Calculated properties

Formula; Space group; Case; Theory; Remark; Result
α-cristobalite SiO2(101) surface with 4.9 single silanol groups per nm²; -; band of the O-H stretch of OH bonded to Si (one mode per cell) at the reacting site before the step Y-O-H* + HfCl4 → Y-O-HfCl3* + HCl (earlier: YCp3 binds at O-H and loses Cp as CpH, then H2O replaces the grafted group's Cp with OH, releasing CpH (twice)), 1.6 nm² cell; r2SCAN+rVV10; one OH had gained or lost an atom beforehand, which the equation doesn't show; ⟨d⟩ of the stretching bonds 0.963 Å
dissociation of adsorbed Al(CH2CHCH2)Cl2 into Al(CH2CHCH2)Cl* and Cl* on Al-terminated Ni2Al3(10-11); -; -; RPBE//rev-vdW-DF2; -; "E_TS − E_IS, with the adsorbed reactant as initial state 0.08 eV; apparent activation energy relative to the gas-phase reactant -1.52 eV"
Y adatom on Cu(111); -; -; RPBE; the same calculation in r2SCAN+rVV10 missed its lab check on metal adatoms; E_ad, free-atom reference (negative for exothermic adsorption) -3.423 eV
MgO2Zn; No. 26; Co_Zn, an ordered alloy; r2SCAN with HSE06 band edges; this method missed its lab check on levels; "ZPL of the conduction-band-to-defect transition (initial charge state +1) 2.00 eV; lattice relaxation energy for electron capture by the +1 charge state 0.89 eV; average phonon energy for electron capture in charge state +1 73 meV; S (Huang–Rhys, lower bound) for e⁻ capture at q = +1 12.2; classical nonradiative multiphonon (NMP) barrier for electron capture in charge state +1 0.35 eV; emission FWHM at 300 K for electron capture in charge state +1 0.64 eV"
HfSiO4; I41/amd; La on Hf's site next to P on Si's site, charge -1, spin 1/2, about C1 symmetry, nucleus: O with 1 P at 1.61 Å and 2 Hf at 2.18 to 2.30 Å, 1.61 Å from the atom with the most spin; HSE06; this charge is never the stable one; "¹⁷O isotropic hyperfine coupling constant -35.8 MHz; anisotropic part b of the ¹⁷O hyperfine interaction (A∥ = a_iso + 2b) -6.73 MHz; ¹⁷O quadrupolar coupling constant C_Q -5.78 MHz; EFG asymmetry parameter η 0.46; site spin magnetisation (Voronoi-cell integration) 0.044 electrons; s-orbital spin population in the atom's PAW sphere 0.004 electrons"
gaseous MoCl5; -; name: molybdenum pentachloride; binary-encounter-Bethe (BEB) theory on G0W0 levels//ωB97X-D3(BJ); not checked against measurements; "rate coefficient for ionization by electron impact (Maxwell–Boltzmann distribution, k_BT_e = 2 eV) 4.3e-16 m³/s; rate coefficient for ionization by electron impact (Maxwell–Boltzmann distribution, k_BT_e = 3 eV) 4.1e-15 m³/s; rate coefficient for ionization by electron impact (Maxwell–Boltzmann distribution, k_BT_e = 5 eV) 2.9e-14 m³/s; rate coefficient for ionization by electron impact (Maxwell–Boltzmann distribution, k_BT_e = 10 eV) 1.6e-13 m³/s"
Al8As7Sb; No. 216; C_i, an ordered alloy; G0W0@r2SCAN + r2SCAN relaxation energies; "a charge may not be stable; a lower state may be missing; not converged with the cell's size; not checked against measurements"; (-/2-) CTL above the VBM 1.80 eV
gaseous Ta(CH2SiMe3)Cl4; -; name: tetrachloro(trimethylsilylmethyl)tantalum; ωB97X-D3(BJ); -; "net atomic charge of tantalum in the Hirshfeld scheme 0.62 e; Hirshfeld charge on the trimethylsilylmethyl ligand -0.06 e; min. signed Hirshfeld charge on one Cl atom -0.15 e; most positive stockholder (Hirshfeld) charge of any Cl atom -0.13 e"
perovskite SrTiO3 with 4 Sr replaced by Ba in a supercell of 8 formula units; -; one quasi-random cell, (111) film clamped to the lattice of SrRuO3, space group Cc; LDA; "not checked against measurements; for one orientation of the dopants"; "E(strained) − E(stress-free) 11.9 meV per formula unit; average in-plane normal stress (positive in tension) -3.6 GPa; externally imposed biaxial lattice strain (tension taken as positive) -0.94 %"
a Si vacancy near the interface of Si3N4 on Si(111); -; 4.6 Å into the Si from interface 1, at a site bonded to 4 Si; HSE06; "one site in one model; one charge is only metastable; a nearby site is lower; a lower state of another sort isn't counted; not converged with the cell's size; this method missed its lab check"; "ε(-1/-2) − E_VBM, Si 1.30 eV; (-1/-2) charge transition level below the CBM of Si -0.17 eV; defect level (-1/-2) above E_V of a-Si3N4 2.75 eV; trap level (-1/-2) below E_C of a-Si3N4 1.69 eV"
otherwise H-covered cubic SiC(001)-2×1 (3C polytype); -; reaction Si2H6(g) → SiH3* + SiH3* (dissociative adsorption) at the two atoms of one dimer (bare Si and bare Si), 1.52 nm² cell; RPBE//r2SCAN+rVV10; not checked against measurements; "adsorption energy before reaction (negative if bound) 0.08 eV; ΔE_rxn from the separated reactants to the product -1.83 eV"
O-vacancy defect close to the Al2O3 (amorphous)/SnO(001) heterointerface; -; 7.6 Å into the SnO from interface 2, at a site bonded to 4 Sn; HSE06+D3(BJ); "one site in one model; one charge is only metastable; not converged with the cell's size; this method missed its lab check"; "vertical charge transition level above the SnO VBM (charge +2 → +1) 0.31 eV; energy gained by relaxing the defect in charge state +1 from the geometry of charge state +2 0.57 eV; vertical charge transition level above the SnO VBM (charge +1 → +2) -0.69 eV; energy gained by relaxing the defect in charge state +2 from the geometry of charge state +1 0.44 eV; ΔQ between the relaxed geometries of charge states +2 and +1 5.9 amu^½ Å"
the reactant complex of the gas-phase protolysis Ti(NH2)Br3 + NH3 → Ti(NH2)2Br2 + HBr; -; singlet; r2SCAN-D4//ωB97X-D3(BJ); not checked against measurements; ΔH_298 with respect to the isolated reactants -64.0 kJ/mol
reaction Ni(iPr-amd)2* + H* → Ni(iPr-amd)* + HiPr-amd* on Si-terminated NiSi2(111); -; HiPr-amd: N,N'-diisopropylacetamidine, iPr-amd: N,N'-diisopropylacetamidinate; harmonic transition-state theory on optB88-vdW//rev-vdW-DF2; "the same calculation in rev-vdW-DF2 missed its lab check on barriers; the path may rise further; only an estimate, as no saddle converged"; "log₁₀(k_1/s⁻¹), forward step, per site with θ = 1 for each adsorbed reactant, T = 200 °C -5.6; log₁₀(k_1/s⁻¹), forward step, per site with θ = 1 for each adsorbed reactant, T = 300 °C -2.5; log₁₀(k_1/s⁻¹), forward step, per site with θ = 1 for each adsorbed reactant, T = 400 °C -0.2; lg(k_rev/s⁻¹) at 300 °C, site-normalised, unit coverages -15.0"
IGZO (ZnInGaO4); No. 160; Au_In, ordered model, charge +2, no free-carrier scattering, 1e20 defects/cm³; PBEsol (partly with r2SCAN force constants) + T-matrix and Boltzmann transport; "the same calculation in r2SCAN missed its lab check on dopants that give free carriers; the defect's scattering is probably a little low; the change in the bonds probably reaches beyond the atoms calculated; the real, disordered material conducts heat much less well"; "average phonon-defect scattering rate at 0.5 THz 0.046 ns⁻¹; average phonon-defect scattering rate at 1 THz 0.68 ns⁻¹; average phonon-defect scattering rate at 1.5 THz 3.6 ns⁻¹"
non-crystalline GeS2; -; one H2O molecule, at one cell's bottleneck, centred 2.97 Å from the nearest atom of the undisturbed glass, closest contact H to S 2.76 Å, at the transition state; r2SCAN+rVV10; "a learned potential made the glass; what the saddle joins is unconfirmed; the top is approximate, as no saddle converged"; "molecular Bader charge -0.01 e; max. bond length (molecule) 0.968 Å; largest single-atom displacement of the glass network 0.26 Å; glass strain energy 0.05 eV"
(0001)-oriented wurtzite Al0.67Sc0.33N between short-circuited titanium-terminated TiN(111) electrodes; -; 8 cation planes thick, ordered alloy with zigzag chains of the rarer cation, rock-salt TiN strained to fit the film, abrupt single-domain model, polarized from bottom to top, with one added N atom in the top electrode, one per 55 Å², neutral cell, planes counted from the interface that the polarization points away from; r2SCAN+rVV10; "not checked against measurements; the electrode is strained by up to 5.6%"; "DOS at the Fermi level in cation layer 7 0.0071 per eV per cation; DOS at the Fermi level in cation layer 8 0.027 per eV per cation"
amorphous Si2N2O with 1.7 NH2, 3.4 OH and 3.4 NH per nm²; -; reaction NH2* + H2S → SH* + NH3 (surface group's replacement), 1.18 nm² cell; transition-state theory on HSE06-D3(BJ)//r2SCAN+rVV10; "not checked against measurements; a higher saddle may lie on the way; its edge-sharing tetrahedra may be unusually reactive; one patch of a glass that a learned potential made"; "log10 of the pseudo-first-order rate constant (s⁻¹) for reaction of a free site with the gas at 1 Torr and 100 °C -1.1; log10 of the pseudo-first-order rate constant (s⁻¹) for reaction of a free site with the gas at 1 Torr and 200 °C -0.5; log10 of the pseudo-first-order rate constant (s⁻¹) for reaction of a free site with the gas at 1 Torr and 300 °C -0.1; log10 of the pseudo-first-order rate constant (s⁻¹) for reaction of a free site with the gas at 1 Torr and 400 °C 0.1; log10 of the rate constant (s⁻¹) for reaction from the adsorbed state at 100 °C 3.2; log10 of the rate constant (s⁻¹) for reaction from the adsorbed state at 200 °C 4.9"
zirconium disilicide (ZrSi2); No. 63; Ge_i; optB86b-vdW on r2SCAN geometries; "not checked against measurements; it pushes an atom of Si off its site"; E_sol(Ge) vs. bulk Ge 3.24 eV
gas-phase dissociative ionization e⁻ + RhH(chd) → Rh(chd)⁺ + H + 2 e⁻; -; chd: 1,3-cyclohexadiene; CCSD(T)//ωB97X-D3(BJ); "not checked against measurements; some of this molecule's thresholds have a large triples correction"; reaction threshold energy from thermochemistry at 0 K 8.82 eV
reaction Rh(acac)(cod)* → Rh(CH3C(O)CHC(CH2)O)(cod)* + H* on Rh(111) precovered with 5.1 O per nm²; -; 1.57 nm² cell, acac: acetylacetonate, cod: 1,5-cyclooctadiene; optB88-vdW//rev-vdW-DF2; "the same calculation in rev-vdW-DF2 missed its lab check on clean surfaces' barriers; any barrier to entering the layer is left out"; apparent activation energy relative to the gas-phase reactant -1.37 eV
aqueous reaction H2O2 + H16Ge10 (SMILES [GeH2]1[GeH]2[GeH2][GeH]3[GeH2][GeH]1[GeH2][GeH]([GeH2]2)[GeH2]3) → H2O + H16Ge10O (SMILES [O]1[GeH2][GeH]2[GeH2][GeH]3[GeH2][GeH]1[GeH2][GeH]([GeH2]2)[GeH2]3); -; undissociated molecules at 1 mol/L in pure water, no explicit solvent; LC-ωPBE-D3(BJ)/SMD//B3LYP-D4; checked against only a few measurements; free-energy change ΔG from reactants to products at 25 °C -322.2 kJ/mol
cleavage of the Sn–O bond by H3PO4 in water for the SnF3-OSn(OH)3 cluster model of SnO2; -; 3 further explicit waters, etchant at 1 mol/L, a path on which the metal first binds the new group; ωB97M-V/C-PCM//B3LYP-D4; "this method missed its lab check; no saddle was found, so a constrained structure stands in for it; includes the metal's uptake of water; the metal may hold too few waters; forms with a further bridge, which can be much lower, were left out"; "G(TS1) − G(separated reactants) for Sn–O formation at 25 °C -124.6 kJ/mol; ΔG‡(TS2) with respect to the separated reactants for Sn–O bond scission at 25 °C -112.6 kJ/mol"
interstitial H in amorphous In-Mg-O with an In/Mg atomic ratio of 5/1; -; 145-atom sample no. 1; DD-PBE0 + transition-state theory with r2SCAN prefactors; "a learned potential made the glass; the activation energy is too high, to judge by measurements on In-Ga-Zn oxides"; "activation energy of the defect's diffusivity at charge +1, 100 to 400 °C 1.24 eV; log10 of the frequency factor D_0 for diffusion in cm²/s, charge +1, 100–400 °C -2.4"
monoclinic hafnium(IV) oxide; No. 14; nearest-neighbor N_O–Ta_Hf pair, charge -1, spin 1/2, on the O site with 4 Hf at a mean 2.20 Å, about C1 symmetry, nucleus: Hf with 6 O at 2.05 to 2.26 Å and 1 N at 2.12 Å, 3.34 Å from the atom with the most spin; HSE06; -; "site spin magnetisation (Voronoi-cell integration) 0.011 electrons; s-orbital spin population in the atom's PAW sphere 0.001 electrons; d-projected spin magnetization within the atom's PAW sphere 0.011 electrons"
uncoated wurtzite-phase ZnO (10-10); -; ordered monolayer of the carboxylic acid C12H24O2 (R-COOH → RCOO* + H*, R = undecyl, H* on a surface anion), 4.47 molecules per nm², 3 per cell; BEEF-vdW on rev-vdW-DF2 geometries; not checked against measurements; SAM formation energy per molecule vs the unfunctionalized surface and gas-phase precursor (negative if exothermic) -2.56 eV
clean β-Mo2N(001) slab; -; ordered monolayer of the thiol C4H10S (R-SH → RS* + ½ H2, R = butyl), 5.54 molecules per nm², 1 per cell; BEEF-vdW on rev-vdW-DF2 geometries; "this kind of calculation missed its lab check; r2SCAN+rVV10's magnetism here may be an artefact; such changes were mostly too negative"; work function shift relative to the uncoated surface -1.19 eV
2H polytype of WSe2 (P63/mmc) with vanadium replacing 12.5% of the tungsten (2.0×10²¹ dopant atoms per cm³); -; bulk layered crystal, periodic array of neutral dopants, at the undoped r2SCAN+rVV10 lattice, no spin-orbit coupling; TASK on r2SCAN+rVV10 geometries; not checked against measurements; "mean energy of the majority-spin V d level in the conduction band above the valence band edge 1.59 eV; bottom of the majority-spin V d level in the conduction band, above the valence band edge 0.82 eV; E_top(majority-spin V d, CB) − E_VBM 2.68 eV; occupation of the V d level in the conduction band in the majority-spin channel 0.0 %; V weight of the majority-spin V d level in the conduction band 45 %"
gaseous LaCl3(CO)⁻; -; doublet, anion of: carbonyltrichlorolanthanum; ωB97X-D3(BJ); -; "max. Hirshfeld spin on any one Cl atom 0.02; Hirshfeld ρ_s(CO ligand) 0.68"
the gas-phase protolysis NbCl2F3 + HCl → NbCl3F2 + HF; -; -; transition-state theory with Eckart tunneling on PW6B95-D3(BJ)//ωB97X-D3(BJ); the same calculation in ωB97M-V missed its lab check on rates; "log10 of the high-pressure-limit rate constant (cm³ molecule⁻¹ s⁻¹) at 100 °C -17.6; log10 of the high-pressure-limit rate constant (cm³ molecule⁻¹ s⁻¹) at 200 °C -16.8; log10 of the high-pressure-limit rate constant (cm³ molecule⁻¹ s⁻¹) at 300 °C -16.2; log10 of the high-pressure-limit rate constant (cm³ molecule⁻¹ s⁻¹) at 400 °C -15.7"
Si0.5Ge0.5(100), with OH on each dimer's Si and H on its Ge, on alternate sides of the row; -; "band of the Si-O stretch of OH bonded to Si (mixed with the bend of OH bonded to Si; motion of the slab's own bonds; 2 modes per cell) at the reacting site after the step O-H* + SiMe3(NMe2) → O-SiMe3* + HNMe2, 1.2 nm² cell"; r2SCAN+rVV10; "one random arrangement of the alloy; the product may have lower forms"; "⟨d⟩ of the stretching bonds 1.657 Å; Cartesian harmonic force constant k coupling the two atoms along their bond 24.4 eV/Å²; band composition (share of the assigned motion) 56 %"
a-InGaO (In:Ga = 3:1); -; O atom (bonded to 2 In and 2 Ga at 1.87 to 2.35 Å), defect-free, quenched sample 6; LAK on r2SCAN geometries; "such values missed their lab check; a learned potential made the glass"; ¹⁷O quadrupole coupling C_Q (eQV_zz/h) 3.16 MHz